First-principles data

Task: estimate the HSE06 result for the v_O–Ba_Hf pair in monoclinic hafnium oxide (space group P2₁/c, No. 14) (charge -1, spin 1/2, on the O site with 3 Hf at a mean 2.08 Å, about C1 symmetry, nucleus: Hf with 7 O at 2.03 to 2.26 Å, 3.5 Å from the atom with the most spin) (remark: hardly checked against measurements for such a metal; the orbital term is left out, and may be large; the isotropic part lacks core polarization).
Answer: ¹⁷⁷Hf isotropic hyperfine parameter a_iso 18.0 MHz and axial part (A∥ − A_iso)/2 of the ¹⁷⁷Hf hyperfine tensor 0.74 MHz